Simulation summary

CH3O adsorbate on Rh(111) with an existing adlayer of 1.9 C5H4Me per nm², surface cell area 1.57 nm²
functional: rev-vdW-DF2
remark: this method missed its lab check on clean surfaces
E_form (ref. CH4(g), H2O(g), H2(g)): 1.00 eV